DFT results

With r2SCAN molecular dynamics, we obtain for the recoil ejection of Br from the surface of rearranged form of bare monoclinic HfO2(001), then modified (O replaced by 2 Br: 0.9 per nm²) (kick along the outward normal to the Br atom, which has 3 Br-Hf bonds to the surface and lies 0.69 Å below the highest atom, 1.06 nm² cell at 0 K, one trajectory after a recoil of 6.328 eV) a Br restoring force (t = 14.59 fs) of 1.82 eV/Å, a Br restoring force (t = 27.07 fs) of 2.21 eV/Å, a Br restoring force (t = 43.81 fs) of 2.06 eV/Å, a Br restoring force (t = 61.81 fs) of 1.69 eV/Å, a Br restoring force (t = 82.81 fs) of 1.30 eV/Å and a Br restoring force (t = 106.81 fs) of 0.96 eV/Å. With r2SCAN molecular dynamics, we obtain for the recoil ejection of Br from the surface of initially bare Ge(100), with buckled dimers (p(2×2)), then modified (added HBr: 1.6 per nm²) (kick along the outward normal to the Br atom, which has 1 Br-Ge bond to the surface and is outermost, 1.28 nm² cell at 0 K, one trajectory after a recoil of 3.871 eV) a Br restoring force (t = 18.39 fs) of 1.95 eV/Å, a Br restoring force (t = 38.19 fs) of 1.74 eV/Å, a Br restoring force (t = 62.39 fs) of 1.35 eV/Å, a Br restoring force (t = 90.99 fs) of 0.85 eV/Å and a Br restoring force (t = 128.39 fs) of 0.41 eV/Å.